Compound  Symmetry  System  Functional  Work function [eV]
CoNi2Sn4 (110)  C2/m, No. 12  11.3 Å thin film  HSE  4.5